DFT results

[TASK] Ga vacancy near the interface of Al2O3 on GaN(0001), 1.6 Å into the GaN from interface 2 (N-face (0001̄) GaN against Al₂O₃), site bonded to 4 N (remark: one site in one model; shallow levels aren't counted; the defect moves or rebonds away from this site): stable charge state q at EF = EV (GaN) = 3 e, thermodynamically stable charge state at EF = E_CBM in GaN = -3 e
[r²SCAN+rVV10] AlHMe2 adsorbed on fluorinated α-Al2O3(0001), with 15.3 bridging F per nm², molecular adsorption, coverage 0.73 nm⁻²: minimum nonbonded Al(ads)···F(surf) distance = 2.55 Å
[LDA] perovskite BaTiO3 with 6 Ca for Ba in 8 formula units, one quasi-random cell, stress-free, space group P42mc, pseudocubic axes a ≤ b ≤ c, single domain at 0 K and fixed strain (remark: the same calculation in r2SCAN+rVV10 missed its lab check; the perovskite cell's tilts and polarity may come from its cation order; the cell is polar, so this may be a frozen ferroelectric's response): mean static dielectric constant ε0 = 132, static relative permittivity along the a axis = 176, static κ along the b axis = 176, static permittivity parallel to the c axis = 43.4
[GGA-PBEsol] polar orthorhombic Hf₀.₅Zr₀.₅O₂ (space group 29) with cation-site Ga at 6.25% and compensating O vacancies on 1.56% of the O sublattice, (111) film, +2% biaxial strain, one Hf₁₅Zr₁₅Ga₂O₆₃ SQS (remark: not checked against measurements): mean static k value at fixed strain = 27.8, εzz^S (static, z along the film normal) = 28.0, average high-frequency dielectric constant ε∞ = 5.25, static dielectric constant along the long a axis at fixed strain = 22.0, low-frequency dielectric constant along [010], clamped cell = 29.9, static dielectric constant along the polar c axis at fixed strain = 31.5